First-principles data

PBE predicts that ordered MgTe0.5S0.5 (P-4m2) (remark: without LO-TO splitting) has a top zone-centre optical mode of 293 cm^-1.
PBEsol gives Co2NBr (P-4m2) an average vF of 1.463 10⁵ m/s, a polycrystalline shear modulus in the Voigt-Reuss-Hill approximation of 21.03 GPa, a Young's modulus (Voigt–Reuss–Hill average) of 58.91 GPa, an elastic stiffness coefficient c11 of 172.5 GPa, an elastic stiffness coefficient c12 of 39.79 GPa and an elastic stiffness coefficient c13 of 68.66 GPa.
LAK gives Ga4SbN3 (P-43m) (with the lattice vectors of Ga4AsN3) a DOS within ~0.2 eV of EF of 0.191 states/eV per atom.
PET-OMAD-S (machine-learned potential) predicts that SnZrO4 (P-4m2) (remark: doubtful: the cell is unstable against strain in DFT) has an elastic stiffness coefficient c11 of 293.5 GPa, an elastic stiffness coefficient c12 of 233.7 GPa, an elastic stiffness coefficient c13 of 72.95 GPa, an elastic stiffness coefficient c33 of 237.5 GPa and an elastic stiffness coefficient c44 of -880.8 GPa.